Calculated properties

C9H6O8Pb2 (P-1) by r2SCAN+rVV10 shifted to the HSE06 gap -> refractive index at 589 nm (at 42° from a) 1.78, refractive index at 589 nm (at 47° from b) 2.05, refractive index at 589 nm (at 32° from c) 2.07
tetragonal KPaO₂S (P4mm) by r2SCAN shifted to the HSE06 gap -> refractive index at 589 nm (across c) 2.07, refractive index at 589 nm (along c) 2.40
LaAuTeS (Pbcm) by r2SCAN+rVV10 shifted to the HSE06 gap -> refractive index at 589 nm (along a) 3.86, refractive index at 589 nm (along b) 4.03, refractive index at 589 nm (along c) 4.48
monoclinic C₆H₅Ag₂ClO₅S (P2₁/c) by r2SCAN+rVV10 shifted to the HSE06 gap -> refractive index at 589 nm (along b) 1.83, refractive index at 589 nm (at 22° from a) 1.88, refractive index at 589 nm (at 33° from c) 2.05
tetragonal CsK₂CuO₂ (I4/mmm) by r2SCAN shifted to the HSE06 gap -> refractive index at 589 nm (across c) 1.87, refractive index at 589 nm (along c) 1.93
C16H12N8Zn (C2/c) by r2SCAN+rVV10 shifted to the HSE06 gap -> refractive index at 589 nm (along b) 1.71, refractive index at 589 nm (at 23° from a) 1.71, refractive index at 589 nm (at 52° from c) 1.85
Rb3Y3HfSe8 (R-3m) by r2SCAN+rVV10 shifted to the HSE06 gap -> refractive index at 589 nm (across c) 2.56, refractive index at 589 nm (along c) 2.33
triclinic copper antimony disulfide (P-1) by r2SCAN+rVV10 shifted to the HSE06 gap -> refractive index at 589 nm (at 43° from b) 3.17, refractive index at 589 nm (at 47° from a) 3.77, refractive index at 589 nm (at 31° from c) 5.15
orthorhombic Ba₂ZnHfSe₅ (Cmc2₁) by r2SCAN+rVV10 shifted to the HSE06 gap -> refractive index at 589 nm (along a) 2.90, refractive index at 589 nm (along b) 2.81, refractive index at 589 nm (along c) 2.69
tetragonal Tl₂PbSiTe₄ (I-42m) by r2SCAN+rVV10 shifted to the HSE06 gap -> refractive index at 589 nm (across c) 4.23, refractive index at 589 nm (along c) 5.24
CuMgMn4O8 (P1) by r2SCAN+U shifted to the HSE06 gap -> refractive index at 589 nm (at 9° from b) 2.46, refractive index at 589 nm (nearly perpendicular to the bc plane) 2.50, refractive index at 589 nm (at 38° from c) 2.59
triclinic MgCrP₂O₇ (P-1) by r2SCAN+U shifted to the HSE06 gap -> refractive index at 589 nm (at 17° from c) 1.63, refractive index at 589 nm (at 42° from a) 1.65, refractive index at 589 nm (at 48° from a) 1.66
trigonal Ba₃Sc₂MoO₉ (P-3m1) by r2SCAN shifted to the HSE06 gap -> refractive index at 589 nm (across c) 2.27, refractive index at 589 nm (along c) 2.26
monoclinic Li₃LaCe₂S₆ (C2/m) by r2SCAN shifted to the HSE06 gap -> refractive index at 589 nm (perpendicular to the ab plane) 2.16, refractive index at 589 nm (along a) 2.28, refractive index at 589 nm (along b) 2.28
rhombohedral Sr₃YIrO₆ (R-3c) by r2SCAN shifted to the HSE06 gap -> refractive index at 589 nm (across c) 2.07, refractive index at 589 nm (along c) 2.23
CsNaCeS3 (P21/m) by r2SCAN+rVV10 shifted to the HSE06 gap -> refractive index at 589 nm (at 21° from a) 2.21, refractive index at 589 nm (at 38° from c) 2.51, refractive index at 589 nm (along b) 2.55
KNa3(SeO3)2 (P-3) by r2SCAN shifted to the HSE06 gap -> refractive index at 589 nm (across c) 1.72, refractive index at 589 nm (along c) 1.60
BaGeB2Se6 (P1) by r2SCAN shifted to the HSE06 gap -> refractive index at 589 nm (at 31° from a) 2.72, refractive index at 589 nm (at 36° from b) 2.76, refractive index at 589 nm (at 38° from c) 2.94
tetragonal Rb₄AuBrCl₂ (I4/mmm) by r2SCAN+rVV10 shifted to the HSE06 gap -> refractive index at 589 nm (across c) 1.78, refractive index at 589 nm (along c) 1.77
triclinic C₁₂H₁₀CuN₂O₈ (P-1) by r2SCAN+rVV10 shifted to the HSE06 gap -> refractive index at 589 nm (at 48° from a) 1.52, refractive index at 589 nm (at 44° from c) 2.06, refractive index at 589 nm (at 42° from b) 2.34
triclinic NiAsO₃ (P1) by r2SCAN+U shifted to the HSE06 gap -> refractive index at 589 nm (at 38° from c) 1.97, refractive index at 589 nm (at 43° from a) 2.00, refractive index at 589 nm (at 29° from b) 2.02
monoclinic K₃Ba₂PuO₆ (C2/m) by r2SCAN shifted to the HSE06 gap -> refractive index at 589 nm (nearly perpendicular to the ab plane) 1.81, refractive index at 589 nm (at 11° from a) 1.87, refractive index at 589 nm (at 11° from b) 1.87
monoclinic terbium niobate (C2/c) by r2SCAN shifted to the HSE06 gap -> refractive index at 589 nm (along b) 2.09, refractive index at 589 nm (nearly perpendicular to the bc plane) 2.12, refractive index at 589 nm (at 8° from c) 2.21
orthorhombic strontium hafnate (Cmcm) by r2SCAN shifted to the HSE06 gap -> refractive index at 589 nm (along a) 1.98, refractive index at 589 nm (along b) 2.00, refractive index at 589 nm (along c) 1.99